Calculated properties

OH/H-terminated Si(100)-(2×1) (one of each per dimer, all OH on the same side of the dimer row), Al atom (in C2H6Al; bonded to 2 C, and to 2 O of the surface) of reacted AlMe3 (split into C2H7AlO (with OH from the slab, on O) and CH3 (on Si)), at a coverage of 0.85/nm² by HSE06 ΔSCF on r²SCAN+rVV10 geometries (remark: its lab check passed, but had no case like this; its calibration, in a metal, may not carry over; other products may be lower) => Al 2p3/2 XPS binding energy referred to the vacuum level of the surface before adsorption and calibrated to a single measured peak 77.54 eV